otherwise H-covered Si(110), band of the antisymmetric Ge-H stretch of GeH3 bonded to Ge (2 modes per cell) at the reacting site after the step Ge2H6(g) → Ge2H5* + H* (at two bonded surface atoms (bare Si and bare Si)), 1.3 nm² cell / rev-vdW-DF2 (remark: not checked against measurements; the product may have lower forms) / infrared band strength per cell for out-of-plane polarisation: 55 km/mol
α-cristobalite SiO2(101) with 4.9 single silanols per nm², band of the antisymmetric Mo-Cl stretch of Cl bonded to Mo (the lower in wavenumber of 2 such; one mode per cell) at the reacting site after the step O-MoCl4* + SiH4 → O-MoHCl3* + SiH3Cl (earlier: MoCl5 binds at O-H and loses Cl as HCl), 1.6 nm² cell / r2SCAN+rVV10 (remark: not checked against measurements; noisy force constants; the product may have lower forms; less sure, as it couples to atoms that were held) / infrared band strength per cell for out-of-plane polarisation: 0.0 km/mol
β-Si3N4(0001) with 6.0 NH2 and 6.0 NH per nm², band of the antisymmetric N-H stretch of weakly hydrogen-bonded NH2 bonded to Si (one mode per cell) at the reacting site after the step N-H* + Hf(NEtMe)4 → N-Hf(NEtMe)3* + HNEtMe, 1.5 nm² cell / r2SCAN+rVV10 (remark: not checked against measurements; the product may have lower forms) / infrared band strength per cell for out-of-plane polarisation: 0.1 km/mol
bare Ru(0001), band of the symmetric C-H stretch of CH3 bonded to C (2 modes per cell) at the reacting site after the step SiH3(NiPr2) → SiH3* + NiPr2*, 1.0 nm² cell / r2SCAN+rVV10 (remark: not checked against measurements; the product may have lower forms) / infrared band strength per cell for out-of-plane polarisation: 14 km/mol
amorphous InGaZnO<sub>4</sub> surface with 6.9 OH groups per nm², band of the bend of OH bonded to Ga and In (the 4th highest in wavenumber of 4 such; one mode per cell) at the reacting site before the step O-H* + WF6 → O-WF5* + HF, slab model with a cell area of 1.2 nm² / rev-vdW-DF2 (remark: not checked against measurements; one small patch, and a learned potential made the glass; less sure, as it couples to atoms that were held) / infrared band strength per cell for out-of-plane polarisation: 20 km/mol
hydroxylated m-HfO<sub>2</sub>(-111) with 2.3 terminal and 2.3 bridging OH groups per nm², band of the bend of CH bonded to two C and Ru (the 2nd highest in wavenumber of 6 such; one mode per cell) at the reacting site after the step O-H* + RuCp2 → O-Ru(C5H5)* + CpH, slab model with a cell area of 1.3 nm² / r2SCAN+rVV10 (remark: not checked against measurements; the product may have lower forms) / infrared band strength per cell for out-of-plane polarisation: 0.0 km/mol